When the second TS in the oxidation of the Cd-S linkage of the Cd(OH)(H2O)2-SH CdS cluster by Br2 in aqueous solution (3 further explicit waters, etchant at 1 mol/L, multistep oxidation; at this point: Br-Br breaks and 2 H transfers) is calculated with ωB97M-V/SMD//B3LYP-D4, the Wiberg bond order between the central Cd and the leaving S is 0.21, the IAO-derived charge of the cadmium center is 1.53 e and the IAO charge q(S) of the leaving atom is -0.36 e.